Calculated properties

According to HSE06, the (110) facet of Mg<sub>4</sub>ZnGa intermetallic in P4/mmm (t<sub>film</sub> = 9.2 Å) has a work function of 3.86 eV.

According to PBEsol, the (010) facet of LaCo<sub>2</sub>Zn<sub>5</sub> intermetallic in Immm (t<sub>film</sub> = 10.8 Å) has a work function of 4.07 eV.

According to TASK, the (10-10) facet of ThPtAl intermetallic in P-62m (t<sub>film</sub> = 18.7 Å) has a work function of 2.26 eV.

According to r²SCAN, the (100) facet of CrRh intermetallic in Cmmm (t<sub>film</sub> = 11.4 Å) has a work function of 4.82 eV.

According to PBEsol, the (110) facet of RuCo<sub>2</sub>Al intermetallic in Fm-3m (t<sub>film</sub> = 8.2 Å) has a work function of 4.98 eV.

At the LDA level, the (110) facet of MgHf<sub>2</sub>In<sub>3</sub> intermetallic in P4/mmm (t<sub>film</sub> = 4.4 Å) shows a work function of 4.20 eV.

At the HSE12s level, the (100) surface of MgInAl in P4/nmm (9.3 Å film) shows a work function of 3.95 eV.

At the HSE06 level, a thin (100)-oriented layer of FePt<sub>8</sub> intermetallic (slab thickness ca. 8 Å, Miller indices {110} in the underlying cubic lattice, Cu substitution at the outermost Pt positions) shows a work function of 4.55 eV.

According to BLYP, the (100) facet of Mg<sub>3</sub>Rh<sub>2</sub>Zn<sub>4</sub> intermetallic in C2/m (t<sub>film</sub> = 16.6 Å) has a work function of 3.01 eV.

At the PBEsol level, the (001) facet of zirconium titanium germanide ZrTiGe in I4/mmm (t<sub>film</sub> = 14.8 Å) shows a work function of 3.27 eV.

At the PBEsol level, the (100) surface of MoRu in C2 (14.0 Å film) shows a work function of 4.36 eV.

According to PBEsol, the (101) facet of hafnium copper germanide HfCuGe<sub>2</sub> in P4/nmm (t<sub>film</sub> = 3.5 Å) has a work function of 4.27 eV.

According to PBEsol, the (001) facet of FeSi-type GaPd (t<sub>film</sub> = 9.8 Å) has a work function of 4.52 eV.

According to PBEsol, the (100) facet of barium cobalt boride BaCo<sub>2</sub>B<sub>2</sub> in I4/mmm (t<sub>film</sub> = 12.6 Å) has a work function of 3.56 eV.

According to WC, the (010) surface of FeCo5Al6 in Cmmm (6.0 Å film) has a work function of 4.73 eV.

At the r²SCAN level, the (010) facet of Ca<sub>6</sub>AuZn<sub>5</sub> intermetallic in Cmmm (t<sub>film</sub> = 15.3 Å) shows a work function of 3.16 eV.

At the LDA level, a sheet of 2H-NbTe2 in P63/mmc (2 layers) shows a work function of 5.40 eV.

According to HSE06, the (010) facet of Ti<sub>4</sub>In intermetallic in Immm (t<sub>film</sub> = 5.8 Å) has a work function of 3.60 eV.

At the r²SCAN level, the (101) facet of CaPd<sub>2</sub>Au<sub>4</sub> intermetallic in I4/mmm (t<sub>film</sub> = 8.4 Å) shows a work function of 4.93 eV.

According to LDA, the (010) facet of lanthanum indium germanide La<sub>2</sub>InGe in Amm2 (t<sub>film</sub> = 13.9 Å) has a work function of 3.24 eV.

According to HSE06+D3(BJ), a sheet of YInSe3 in P3m1 (3 layers) (remark: doubtful) has a work function of 7.33 eV.

At the PBEsol+SOC level, a thin (001)-oriented layer of barium cobalt nitride Ba<sub>2</sub>CoN<sub>2</sub> (ca. 13 Å thick, in the ordered crystal's own setting, outermost N sites occupied by P) shows a work function of 1.49 eV.

At the r²SCAN level, the (100) facet of WMnNi<sub>2</sub> intermetallic in I4/mmm (t<sub>film</sub> = 5.3 Å) shows a work function of 4.44 eV.

At the PBEsol level, the (110) facet of zirconium tungsten oxide ZrWO<sub>4</sub> in I4<sub>1</sub>/amd (t<sub>film</sub> = 7.0 Å) shows a work function of 3.26 eV.

According to BLYP+SOC, the (110) facet of Fe<sub>2</sub>CoPd<sub>3</sub> intermetallic in P4/mmm (t<sub>film</sub> = 3.7 Å) has a work function of 4.44 eV.

At the PBEsol level, a thin (110)-oriented layer of Hf<sub>2</sub>ZnIn intermetallic (≈8 Å thick, In → Ga substitution at the outermost In sites) shows a work function of 3.84 eV.

At the LDA level, the (001) facet of TiTaMo<sub>2</sub> intermetallic in Cmcm (t<sub>film</sub> = 9.0 Å) shows a work function of 4.81 eV.

According to PBEsol, the (11-20) facet of GaMo<sub>4</sub>GeC<sub>2</sub> in P-6m2 (t<sub>film</sub> = 7.7 Å) has a work function of 4.33 eV.

At the PBEsol level, the (100) facet of magnesium ruthenium phosphide Mg<sub>2</sub>Ru<sub>2</sub>P in P4/mbm (t<sub>film</sub> = 9.0 Å) shows a work function of 3.65 eV.

At the PBEsol level, the (001) surface of V6Mo2Mn in C2/m (18.9 Å film) shows a work function of 3.62 eV.

According to r²SCAN, the (11-20) facet of ζ-Ti<sub>4</sub>N<sub>3</sub> (t<sub>film</sub> = 7.4 Å) has a work function of 2.97 eV.

According to LDA, the (110) surface of Hf2Ru in P4/mmm (4.5 Å film) has a work function of 3.76 eV.